Crystal & Symmetry & Case & Method & Remark & Result \\
\hline
L10 AlTi & - & -1% uniaxial strain along [100] & EAM (force field) & - & strain-induced change in total energy 0.956 meV/atom; longitudinal stress in uniaxial tension (+) or compression (−) -1.859 GPa \\
H2NiO5S & C2/c, no. 15 & +2% uniaxial strain along [001], other dimensions held & SevenNet-0 (machine-learned potential) & - & strain-induced change in total energy 1.233 meV/atom; longitudinal stress in uniaxial tension (+) or compression (−) 1.970 GPa \\
AsNbPTa & Imm2, no. 44 & -0.5% biaxial strain in the (100) plane & LDA & - & strain-induced change in total energy 0.873 meV/atom; average in-plane stress (σxx + σyy)/2 (tensile > 0) -1.653 GPa \\
As5In6P & P3m1, no. 156 & -1.2% biaxial strain in the (0001) plane & PBEsol & - & strain-induced change in total energy 3.023 meV/atom; average in-plane stress (σxx + σyy)/2 (tensile > 0) -1.478 GPa \\
Mo2S3Te & - & 2D sheet, -3% biaxial strain in its plane & SevenNet-0 (machine-learned potential) & - & strain-induced change in total energy 25.83 meV/atom; average in-plane stress σ2D (+ tensile, − compressive) -4.887 N/m \\
rock-salt ClLi & - & +4.5% biaxial strain in the (110) plane, other dimensions held & MACE-MPA-0 (machine-learned potential) & - & strain-induced change in total energy 18.08 meV/atom; average in-plane stress (σxx + σyy)/2 (tensile > 0) 3.197 GPa \\
CSi & R-3m, no. 166 & +1.6% uniaxial strain along [11-20] & MEAM (force field) & - & strain-induced change in total energy 2.922 meV/atom; longitudinal stress in uniaxial tension (+) or compression (−) 5.900 GPa \\
O2Si & Cc, no. 9 & -1.2% uniaxial strain along [010] & r²SCAN & - & strain-induced change in total energy 0.574 meV/atom; longitudinal stress in uniaxial tension (+) or compression (−) -0.590 GPa \\
Pb2Sn2I7Br & - & sheet, +1% biaxial strain in its plane & r²SCAN & - & strain-induced change in total energy 0.754 meV/atom; average in-plane stress σ2D (+ tensile, − compressive) 0.201 N/m \\
Ge3N8Si3 & P-6, no. 174 & -3% biaxial strain in the (0001) plane, other dimensions held & PET-OMat-S (machine-learned potential) & - & strain-induced change in total energy 32.72 meV/atom; average in-plane stress (σxx + σyy)/2 (tensile > 0) -15.56 GPa \\
O9SnSr3Ti2 & P4/mmm, no. 123 & -2.4% uniaxial strain along [001] & rigid-ion Morse (force field) & - & strain-induced change in total energy 5.020 meV/atom; longitudinal stress in uniaxial tension (+) or compression (−) -5.505 GPa \\
GeRu2Si & P21, no. 4 & -1.5% uniaxial strain along [010] & r²SCAN & - & strain-induced change in total energy 1.813 meV/atom; longitudinal stress in uniaxial tension (+) or compression (−) -2.897 GPa \\
Al4As2PSb & R3m, no. 160 & +1% uniaxial strain along [0001], other dimensions held & MACE-MPA-0 (machine-learned potential) & - & strain-induced change in total energy 0.988 meV/atom; longitudinal stress in uniaxial tension (+) or compression (−) 1.305 GPa \\
Ge2NiPt3Si2 & Pm, no. 6 & -4.5% biaxial strain in the (001) plane & SevenNet-l3i5 (machine-learned potential) & - & strain-induced change in total energy 28.97 meV/atom; average in-plane stress (σxx + σyy)/2 (tensile > 0) -6.921 GPa \\
CrB-type CuZr & - & -3% biaxial strain in the (100) plane & EAM (force field) & doubtful: it relaxed to a cell whose proportions differ from the given one's by over 8% & strain-induced change in total energy 14.16 meV/atom; average in-plane stress (σxx + σyy)/2 (tensile > 0) -3.692 GPa \\
O4SiSn & P21, no. 4 & +2% biaxial strain in the (001) plane & PBEsol & - & strain-induced change in total energy 0.513 meV/atom; average in-plane stress (σxx + σyy)/2 (tensile > 0) 0.491 GPa \\